Computed values

bare Si(100), with buckled dimers (p(2×2)), surface Si atom (bonded to 3 Si, and to N of the adsorbate; 0.4 Å below the adsorbate-free surface's top heavy atom) beside intact adsorbed aniline, coverage 0.85 per nm² by r²SCAN ΔSCF on r²SCAN+rVV10 geometries → Si 2p3/2 XPS binding energy referred to the vacuum level of the surface before adsorption and calibrated to a single measured peak 105.11 eV, Si 2p3/2 BE shift from the substrate signal 0.86 eV, Si 2p3/2 XPS shift due to initial-state effects, measured from the substrate's own peak 0.84 eV, screening component of the substrate-referenced silicon 2p3/2 binding-energy shift 0.02 eV